Simulation summary

compound & system & method & remark & solution energy (taking up monoclinic TaON and giving off monoclinic HfO2) [eV per Ta] & size of the change in the vacuum-level discontinuity caused by doping [eV] \\
\hline
unsupported (101) nanosheet comprising 6 cationic layers of t-HfO$_2$ (P42/nmc) & indexed on a 3.6 × 3.6 × 5.2 Å cell, bare, doped with 1 Ta for Hf and 1 N for O per 45 Å² cell, dopants in the middle layers & PBEsol on r2SCAN+rVV10 geometries & not checked against measurements; the doped film is only metastable & 0.665 & 0.02 \\